First-principles data

With PBEsol, we obtain for Ge3Si2Sn in Pm, monoclinic a ΔHf of 0.1 eV atom⁻¹.
Calculations on ordered GaTe0.125Se0.375S0.5 in Cm, monoclinic with r2SCAN+D3(BJ) yield a ΔHf of -0.7 eV atom⁻¹.
Calculations on Br6Cs2Tc in Fm-3m, cubic with r2SCAN+SOC (remark: doubtful: it includes the strain energy of another functional's geometry) yield a ΔHf of -1.3 eV atom⁻¹.
With MS1, we obtain for CaMgN3Nb in C2, monoclinic a ΔHf of -1.1 eV atom⁻¹.
With HSE06, we obtain for Cu3AgZn2Si2S8 in P1 a ΔHf of -0.7 eV atom⁻¹.
Calculations on ordered Ba0.5Sr0.5CaSn in Pmn21, orthorhombic with r2SCAN yield a ΔHf of -0.8 eV atom⁻¹.
With r2SCAN, we obtain for BaInRh2 in R-3m, rhombohedral a ΔHf of -0.4 eV atom⁻¹.
Calculations on Ni3Sc2Si in P63/mmc, hexagonal with r2SCAN yield a ΔHf of -0.7 eV atom⁻¹.
Calculations on Al2Ga3InSe3Te3 in Cm, monoclinic with PET-OMAD-S+D3(BJ) (machine-learned potential) yield a ΔHf of -0.4 eV atom⁻¹.
With LDA, we obtain for Ag2GeHgTe4 in I-4, tetragonal (remark: doubtful: it includes the strain energy of another functional's geometry) a ΔHf of 0.0 eV atom⁻¹.
Calculations on Sc2Cu2Bi in P4/mbm with MACE-MPA-0 (machine-learned potential) yield a ΔHf of -0.4 eV atom⁻¹.
Calculations on ordered HgS0.5Se0.5 in I-42d, tetragonal with PET-OMAD-S (machine-learned potential) yield a ΔHf of -0.2 eV atom⁻¹.
Calculations on In4IrSr in Pmma, orthorhombic with r2SCAN yield a ΔHf of -0.5 eV atom⁻¹.
With r2SCAN, we obtain for Ba5Sr3Ca2Zn2 in Imm2 a ΔHf of 0.0 eV atom⁻¹.
Calculations on Cd2MgSTe2 in Cm, monoclinic with r2SCAN+D3(BJ)-ATM yield a ΔHf of -0.8 eV atom⁻¹.
With PBEsol, we obtain for TiNb2N3 in P-6m2 a ΔHf of -1.5 eV atom⁻¹.